Calculated properties

YSc2AlN4 (Pm), on the lattice of YGa2AlN4 by GW (G0W0@PBEsol) -> calculated minimum direct band gap 3.653 eV
Ga2AlAs3 (Imm2), +1.6% biaxial strain in the (001) plane by HSEsol -> calculated minimum direct band gap 1.414 eV
alpha-gallium(III) oxide, +1.2% isotropic strain within the (0001) plane by PBEsol -> calculated minimum direct band gap 2.733 eV; vs experiment: unstrained Ga2O3 (α (corundum), R-3c): smallest direct gap = 5.3 eV
Pb4Se3Te (C2/m) by PBEsol0 -> calculated minimum direct band gap 1.299 eV
Ga4Se3S (P3m1), -2% isotropic strain within the (0001) plane by PBE+D3(BJ) -> calculated minimum direct band gap 1.383 eV
hafnium germanate (I41/a), under 10 GPa by PBEsol -> calculated minimum direct band gap 4.547 eV
hexagonal WO3 (P6/mmm), at 3 GPa by r2SCAN -> calculated minimum direct band gap 1.771 eV; vs experiment: WO3 (P21/c) at ambient pressure: smallest direct gap = 3.5 eV (direct optical gap, photoelectrochemical)
TiMg2SiO6 (Cm), same cell size and shape as Mg2SiGeO6 by HSE03 -> calculated minimum direct band gap 5.240 eV